Calculated properties

Calculations on rhombohedral La-Sc-Al compound La3ScAl8 (R3m, #160) with r²SCAN (remark: metallic, and in good metals electrons carry most of the heat) yield a ratio of bulk modulus to shear modulus of 1.57, a longitudinal sound velocity vL of 5.58 km s⁻¹, a vt of 3.28 km s⁻¹, a Debye velocity of 3.63 km s⁻¹, a Debye temperature TD of 390 K and a minimum lattice thermal conductivity κ_min of 0.88 W m⁻¹ K⁻¹. Calculations on trigonal scandium indium iridium oxide ScInIrO6 (P-31c, #163) with HSE yield a calculated electronic band gap of 1.7 eV.